GGA-PBEsol gives monoclinic In$_2$Ag$_2$SeTe$_3$ (C2, No. 5) a cell volume per atom of 31.5 Å3/atom.

r²SCAN predicts that monoclinic SnMnCu$_2$TeSe$_3$ (Cm, No. 8) has a magnetic moment of 0.62 μB per atom.